Calculated properties

[r2SCAN+U] Li3NiP2O8 (C2/m): magnetic moment = 0.07 μB/atom
[r2SCAN+U+rVV10] PuMnI6 (P-31m): electron effective mass m_n* (density of states) = 12 mₑ, N_c at 300 K = 9.8e+20 per cm³, separation between the lowest conduction band and the next one of the same spin = 0.13 eV, m_h = 2.5 mₑ, m_h* (DOS) = 3.6 mₑ, effective density of states in the valence band at 300 K = 1.7e+20 per cm³